Cu2(PO4)F [C2/c], (20-1) surface, ending in O over F, from the bulk band edges by DFT-HSE06 -> VBM depth below vacuum 9.72 eV
BaSnS3 [Pnma, No. 62], (011) face, top layer S, then Sn, from the bulk band edges by DFT-HSE06 -> VBM depth below vacuum 6.13 eV
danburite (CaSi2B2O8), (100) face, top layer O, then 2 B, 2 O and 2 O, from the bulk band edges by DFT-HSE06 -> VBM depth below vacuum 8.15 eV
Ca6GaN5 [P63/mcm, No. 193], (10-12) face, top layer Ca, then N, Ca and CaN, from the bulk band edges by DFT-r2SCAN -> VBM depth below vacuum 2.90 eV
Mg3MoN4 [Pmn21, No. 31], (010) face, top layer Mg2N2, then MgMoN, from the bulk band edges by DFT-HSE06 -> VBM depth below vacuum 5.58 eV
Bi4MgO8 [P-1, No. 2], (010) face, top layer a half-occupied layer of Bi, then O, from the bulk band edges by DFT-r2SCAN -> VBM depth below vacuum 4.94 eV
Cs3NpO2Cl4 [C2/c], (11-1) surface, ending in Cs2Cl over 2 Cl, from the bulk band edges by r²SCAN+rVV10 -> VBM depth below vacuum 4.42 eV
Ba5SrO6 [C2/m], (10-1) surface, ending in Ba5SrO6 over Ba5SrO6, from the bulk band edges by DFT-r2SCAN -> VBM depth below vacuum 3.41 eV